Compound  Symmetry  System  Method  Remark  Result
cubic ZrMnPd6 intermetallic  #225  -  r²SCAN  -  theoretical density 10.50 g cm⁻³; decomposition energy (negative if stable) 26 meV atom⁻¹; atomization energy per atom 4.78 eV/atom; DOS at the Fermi level 0.61 per eV per atom
CaIn5O8  R-3m  -  r²SCAN  -  calculated bandgap 0.00 eV
tetragonal In2AgAsS2  #119  H(i)  a hydrogen-like model (on r2SCAN+rVV10's band mass)  a hydrogen-like estimate  trap depth of the deepest defect level, relative to the nearest band edge 0.01 eV; donor level below the CBM 0.01 eV
orthorhombic germanium monosulfide  -  -  optB88-vdW  -  sliding energy barrier 6.84 meV/Å²; interlayer sliding barrier (at the harder gap if there are two) 6.84 meV/Å²
cubic ordered AcHg0.5Zn0.5  #225  -  r²SCAN  the magnetic order is undecided  maximum local magnetic moment 0.04 μB; magnetization 0.02 T; abs(P(E_F)) 12 %; E(lowest non-FM order) − E(FM) 0.0 meV per magnetic atom
orthorhombic aluminum tin oxide (Al2SnO5)  #63  -  r²SCAN  without LO-TO splitting  ω_max(Γ) 880 cm^-1
Ni2NbAl  Fm-3m  -  r²SCAN  -  ΔH_f -0.45 eV/atom
trigonal cobalt aluminum silicide (Co2AlSi2)  #164  N(i)  LDA  -  interstitial nitrogen binding energy -0.49 eV; volume change on inserting one N atom 7.8 Å³; change in total magnetization of the cell upon insertion of one N atom 0.00 μB
Ce2Cu2As3O  P4/nmm  -  r²SCAN  -  V/N 18.1 A^3/atom
hexagonal WOs3 intermetallic  #194  (0001) surface plane  RPBE  -  adsorption energy of intact N2 (RPBE) -0.29 eV
monoclinic bromotrifluoromethane  #14  -  r2SCAN+rVV10  -  G 5 GPa; E 12 GPa
orthorhombic lithium iron oxide (Li3FeO3)  #62  -  r2SCAN+U (on a learned potential's structures, which DFT didn't relax again where its forces were small, with any size correction from that potential's own relaxations)  here with no correction for the supercell's size  V_O hopping barrier E_mig for the easiest percolating pathway 0.83 eV